| Crystal | Symmetry | System | Theory | Average volume per atom [Å³ per atom] |
|---|---|---|---|---|
| AgCu8 | P-31m | [1-100] axis strained uniaxially by +1% | PET-OMat-S (machine-learned potential) | 12.5 |
| CuCoCl3I | P1 | - | DFT (PBEsol) | 27.0 |
| CaZn | Pm-3m | - | DFT (PBEsol) | 23.6 |
| Ta2Ni3 | P4/nmm | ε_biax = +1% in the (001) plane | DFT (PBEsol) | 13.4 |
| Mo2Ti3Hf2N7 | R3m | - | r2SCAN meta-GGA | 10.3 |
| CuBi | Pmma | -1% biaxial strain in the (001) plane | rev-vdW-DF2 | 21.6 |
| Rh4AuCd3 | P4/mmm | - | r2SCAN meta-GGA | 16.3 |
| Mg2OS | I-42d | - | DFT (PBEsol) | 16.3 |
| PbHgTe2 | C2/m | R-3m order | DFT (PBEsol) | 30.0 |
| Rh5Co7 | P3m1 | - | MACE-MPA-0 (machine-learned potential) | 12.6 |
| V9W4 | R-3m | - | DFT (PBEsol) | 13.9 |
| In3Ga3Sb5As | Pm | - | HSE06 hybrid DFT | 32.5 |
| NaHTe | P2_1/m | - | HSE06 hybrid DFT | 24.3 |
| Ta4VMn5 | P4/mmm | +2% biaxial strain in the (001) plane | HSE06 hybrid DFT | 14.1 |
| CoNi2Pd | P4/mmm | - | BEEF-vdW | 12.3 |
| Sr5Ag | P4/mmm | ε_biax = +1% in the (100) plane | DFT (PBEsol) | 44.1 |